DFT results

* SrAl2Ge2O8 (space group P-3), (10-11) surface, 11.9 Å film: vdW-DF3-opt1 calculated bandgap energy 2.10 eV
* V5GaAl2 (100) (space group I4/mmm), 5.5 Å film: r2SCAN+SOC calculated bandgap energy 0.00 eV